{"formula": "NbB₂ (niobium diboride)", "sg": "P6/mmm", "case": "Hᵢ migration, highest-energy transition state of (001) in-plane migration, H neighboring 2 B", "xc": "r²SCAN", "remark": "the real crystal is probably full of vacancies, unlike this ideal one", "ħω of H (softer of two modes perpendicular to the path, fixed host) [meV]": 192, "ħω of H (stiffer of two modes perpendicular to the path, fixed host) [meV]": 231}